Calculated properties

When HfNiZn$_5$ [P4/mmm, No. 123] is calculated with DFT-r2SCAN, the electronic DOS at the Fermi energy is 0.35 per eV per atom.

When C$_5$H$_9$Al$_3$FN$_2$O$_{12}$P$_3$ [P$\bar{1}$, No. 2] is calculated with r2SCAN+rVV10, the number of electrons in occupied 2p states per F atom is 5.7 and the DOS-weighted average of E − E$_{VBM}$ over occupied F 2p states is -3.50 eV.

When BaCaLa$_2$Rh [P4/mmm, No. 123] is calculated with DFT-r2SCAN, the electronic DOS at the Fermi energy is 0.87 per eV per atom.

We ran r2SCAN+U on Ti$_{15}$TaO$_{32}$ [P$\bar{4}$m2, No. 115] and found that its ω$_p$ is 1.45 eV, its rms electron group velocity at E$_F$ is 3.04 ×10⁵ m/s, its λ × ρ$_0$ is 74.3 ×10⁻¹⁶ Ω m², its min. plasma freq. is 0.46 eV, its maximum Drude plasma frequency is 1.75 eV and its product of bulk resistivity and mean free path (ρ$_{0λ}$) along the optimal axis is 52.3 ×10⁻¹⁶ Ω m².